Simulation summary

formula & system & functional & remark & result \\
\hline
bare TiN(100) & reaction [C8H17S]* + Mo(CO)6 → [C8H17S]Mo(CO)5* + CO at a full inhibitor layer of 1-octanethiol (bound by OctSH → C8H17S* + ½ H2; 5.6 per nm²), less one molecule per cell,, 1.78 nm² cell, gas at 10 Pa & transition-state theory on r²SCAN+rVV10 & not checked against measurements; from a constrained structure, not a true saddle; its electronic state is in doubt; the reference layer relaxed to a lower form; with estimated vibrations & Arrhenius activation energy of the reaction from the adsorbed state (250 °C) 3.03 eV; log10 of the prefactor of the reaction from the adsorbed state in s⁻¹ (250 °C) 10.6; log10 of the rate constant of the reaction from the adsorbed state in s⁻¹ (250 °C) -18.6 \\
amorphous HfO2 with 6.7 OH/nm² & reaction O-H* + ZrCp(NMe2)3 → O-Zr(C5H5)(NMe2)2* + HNMe2 (ZrCp(NMe2)3 = (cyclopentadienyl)tris(dimethylamido)zirconium) at a full inhibitor layer of (dimethylamino)trimethylsilane (bound by SiMe3(NMe2) + H* → SiC3H9* + C2H7N; 2.5 per nm²), 1.19 nm² slab cell, gas phase at 10 Pa & transition-state theory on ωB97M-V//r²SCAN+rVV10 & not checked against measurements; a surface atom is drawn up, over an unknown barrier; an unconfirmed saddle; one patch of a glass that a learned potential made; with estimated vibrations & Arrhenius activation energy of the reaction from the adsorbed state (250 °C) 2.08 eV; log10 of the rate constant of the reaction from the adsorbed state in s⁻¹ (250 °C) -10.3; log10 of the reverse rate constant in s⁻¹ (250 °C) 3.3; log10 of the reaction probability per collision (250 °C) -21.5 \\
OH-terminated a-MoO3 (4.1 OH/nm²) as a model for molybdenum native oxide & reaction O-H* + Ru(tmm)(CO)3 → O-Ru(CO)3(tmm·H)* (Ru(tmm)(CO)3 = tricarbonyl(trimethylenemethane)ruthenium) at a full inhibitor layer of ethanol (bound by EtOH + OH* → C2H5O* + H2O; 3.4 per nm²), 1.46 nm² slab cell, gas phase at 10 Pa & transition-state theory on r²SCAN+rVV10 & not checked against measurements; from a constrained structure, not a true saddle; one patch of a glass that a learned potential made; with estimated vibrations & Arrhenius activation energy of the reaction from the adsorbed state (250 °C) 0.68 eV; log10 of the prefactor of the reaction from the adsorbed state in s⁻¹ (250 °C) 13.2; log10 of the rate constant of the reaction from the adsorbed state in s⁻¹ (250 °C) 6.6; log10 of the reverse rate constant in s⁻¹ (250 °C) 1.9; log10 of the forward rate per site in s⁻¹, ignoring the reverse reaction (250 °C) -1.0 \\
wurtzite CoO(0001) with 5.7 bridging OH per nm² (a model of cobalt's native oxide) & reaction Ru(PhEt)(Et-chd) → Ru(PhEt)* + Et-chd (Ru(PhEt)(Et-chd) = (1-ethyl-1,4-cyclohexadiene)(ethylbenzene)ruthenium), 1.40 nm² cell, gas at 10 Pa & transition-state theory on rev-vdW-DF2//r²SCAN+rVV10 & this method missed its lab check on sticking probabilities; a lower path may exist; crowded by its periodic images; this method nearly closes the oxide's gap & Arrhenius activation energy of the reaction from the adsorbed state (250 °C) 1.16 eV; log10 of the rate constant of the reaction from the adsorbed state in s⁻¹ (250 °C) 2.5 \\
Cu2O(100) with 5.6 bridging OH per nm² (a model of copper's native oxide), carrying the product of Mo(C6H6)2 → C12H11Mo* + H* (by C-H scission) & reaction Mo(C6H6)(C6H5)* + H2 → Mo(C6H5)(H2)* + C6H6 (with the co-reactant's H-H bond parted), 1.43 nm² slab cell, gas phase at 10 Pa & transition-state theory on rev-vdW-DF2//r²SCAN+rVV10 & not checked against measurements; a higher saddle may lie on the way; a lower path may exist; an approximate top, which may be no true saddle; an unconfirmed saddle; the precursor's own reaction is doubtful; with estimated vibrations & Arrhenius activation energy of the reaction from the adsorbed state (250 °C) 1.45 eV; log10 of the rate constant of the reaction from the adsorbed state in s⁻¹ (250 °C) -1.8; log10 of the reaction probability per collision (250 °C) -14.9 \\
dried amorphous SiO2 surface exposing strained Si sites (free OH density 1.4 nm⁻²) & reaction [C6H5N]H* + Ru(EtCp)2 → [C6H5N]Ru(EtCp)* + EtCpH (Ru(EtCp)2 = bis(ethylcyclopentadienyl)ruthenium) at a full inhibitor layer of aniline (bound by aniline → C6H6N* + H*; 1.4 per nm²), 1.45 nm² slab cell, gas phase at 10 Pa & transition-state theory on HSE06-D3(BJ)//r²SCAN+rVV10 & not checked against measurements; one patch of a glass that a learned potential made; the slab has a lower form; with estimated vibrations & Arrhenius activation energy of the reaction from the adsorbed state (250 °C) 3.14 eV; log10 of the rate constant of the reaction from the adsorbed state in s⁻¹ (250 °C) -19.2; log10 of the reverse rate constant in s⁻¹ (250 °C) 3.9; log10 of the reaction probability per collision (250 °C) -28.3 \\
bare Cu(100) & reaction Ru(EtCp)2 → C14H17Ru* + H* (by C-H scission; Ru(EtCp)2 = bis(ethylcyclopentadienyl)ruthenium) at a full inhibitor layer of aniline (bound by aniline → C6H6N* + ½ H2; 3.9 per nm²), 1.01 nm² cell, gas at 10 Pa & transition-state theory on optB88-vdW//r²SCAN+rVV10 & not checked against measurements; crowded by its periodic images; with estimated vibrations & Arrhenius activation energy of the reaction from the adsorbed state (250 °C) 2.75 eV; log10 of the rate constant of the reaction from the adsorbed state in s⁻¹ (250 °C) -12.8 \\
bare Ru(0001) & reaction Ru(EtCp)2 → C14H17Ru* + H* (by C-H scission; Ru(EtCp)2 = bis(ethylcyclopentadienyl)ruthenium) at a full inhibitor layer of butylsilane (bound by SiH3(nBu) → SiC4H10* + H2; 6.3 per nm²), less one molecule per cell,, 1.57 nm² cell, gas at 10 Pa & transition-state theory on r²SCAN+rVV10 & not checked against measurements; from a constrained structure, not a true saddle; the reference layer relaxed to a lower form; with estimated vibrations & Arrhenius activation energy of the reaction from the adsorbed state (250 °C) 4.48 eV; log10 of the prefactor of the reaction from the adsorbed state in s⁻¹ (250 °C) 12.8; log10 of the rate constant of the reaction from the adsorbed state in s⁻¹ (250 °C) -30.3; log10 of the reaction probability per collision (250 °C) -43.5 \\